Calculated properties

RbBi5Nb4O18 (space group Cm) / r2SCAN+rVV10 / density ρ 7.70 g/cm^3 / ΔE vs. competing phases 7 meV atom⁻¹ / cohesive energy 5.53 eV/atom